Calculated properties

Pb4Zn3Te7 (space group R3m) by PET-OMat-S (machine-learned potential) (remark: without LO-TO splitting) → ω_max(Γ) 161 cm⁻¹
V2PdAg (space group P4/mmm) by PET-OMat-S (machine-learned potential) (remark: without LO-TO splitting) → ω_max(Γ) 228 cm⁻¹
Sc2FeIn4Sn2 (space group I4/mmm) by MACE-MPA-0 (machine-learned potential) (remark: without LO-TO splitting) → ω_max(Γ) 189 cm⁻¹
C18H12N2O2 (space group C2), at p = 2 GPa by r2SCAN+D3(BJ) (remark: without LO-TO splitting) → ω_max(Γ) 3265 cm⁻¹
SrPdZnAsSb (space group P4/nmm) by MACE-MPA-0 (machine-learned potential) (remark: without LO-TO splitting) → ω_max(Γ) 160 cm⁻¹
SiGeO4 (space group Cmmm) by SevenNet-0+D3(BJ) (machine-learned potential) (remark: without LO-TO splitting) → ω_max(Γ) 893 cm⁻¹
Ba6Bi3N2 (space group I4/mmm) by MACE-MPA-0 (machine-learned potential) (remark: without LO-TO splitting) → ω_max(Γ) 310 cm⁻¹
Si13C (space group Imm2) by MEAM (force field) (remark: without LO-TO splitting) → ω_max(Γ) 762 cm⁻¹